Simulation summary

1. gaseous SiHBrI, name: bromoiodosilyl radical: binary-encounter-Bethe (BEB) theory on G0W0 levels//ωB97X-D3(BJ) (remark: not checked against measurements) total EI cross section (10 eV) 0.181 Å², total EI cross section (12 eV) 1.22 Å², total EI cross section (15 eV) 3.75 Å², total EI cross section (20 eV) 7.32 Å², total EI cross section (30 eV) 11.4 Å², total EI cross section (50 eV) 13.7 Å²
2. gaseous TiCl2(OEt), name: dichloro(ethoxo)titanium: binary-encounter-Bethe (BEB) theory on G0W0 levels//ωB97X-D3(BJ) (remark: not checked against measurements) total EI cross section (10 eV) 0.0540 Å², total EI cross section (12 eV) 0.270 Å², total EI cross section (15 eV) 2.44 Å², total EI cross section (20 eV) 6.49 Å², total EI cross section (30 eV) 12.1 Å², total EI cross section (50 eV) 16.7 Å²
3. gaseous PO, name: phosphorus monoxide: binary-encounter-Bethe (BEB) theory on G0W0 levels//ωB97X-D3(BJ) (remark: not checked against measurements) total EI cross section (10 eV) 0.149 Å², total EI cross section (12 eV) 0.346 Å², total EI cross section (15 eV) 0.762 Å², total EI cross section (20 eV) 1.81 Å², total EI cross section (30 eV) 3.30 Å², total EI cross section (50 eV) 4.53 Å²
4. gaseous Hf(OMe)4(NHMe2), name: (dimethylamine)tetramethoxohafnium: binary-encounter-Bethe (BEB) theory on G0W0 levels//ωB97X-D3(BJ) (remark: not checked against measurements) total EI cross section (10 eV) 0.130 Å², total EI cross section (12 eV) 1.62 Å², total EI cross section (15 eV) 4.47 Å², total EI cross section (20 eV) 11.7 Å², total EI cross section (30 eV) 22.3 Å², total EI cross section (50 eV) 31.4 Å²
5. gaseous HfCp2(OMe)2, name: bis(cyclopentadienyl)dimethoxohafnium: binary-encounter-Bethe (BEB) theory on G0W0 levels//ωB97X-D3(BJ) (remark: not checked against measurements) total EI cross section (10 eV) 0.888 Å², total EI cross section (12 eV) 2.92 Å², total EI cross section (15 eV) 6.87 Å², total EI cross section (20 eV) 15.1 Å², total EI cross section (30 eV) 27.1 Å², total EI cross section (50 eV) 36.8 Å²
6. gaseous SiClI3, name: chlorotriiodosilane: binary-encounter-Bethe (BEB) theory on G0W0 levels//ωB97X-D3(BJ) (remark: not checked against measurements) total EI cross section (10 eV) 0.0514 Å², total EI cross section (12 eV) 1.98 Å², total EI cross section (15 eV) 6.09 Å², total EI cross section (20 eV) 11.9 Å², total EI cross section (30 eV) 18.7 Å², total EI cross section (50 eV) 22.5 Å²
7. gaseous Si(NEt2)(OMe)3, name: (diethylamino)trimethoxysilane: binary-encounter-Bethe (BEB) theory on G0W0 levels//ωB97X-D3(BJ) (remark: not checked against measurements) total EI cross section (10 eV) 0.214 Å², total EI cross section (12 eV) 0.845 Å², total EI cross section (15 eV) 3.46 Å², total EI cross section (20 eV) 10.1 Å², total EI cross section (30 eV) 20.2 Å², total EI cross section (50 eV) 29.0 Å²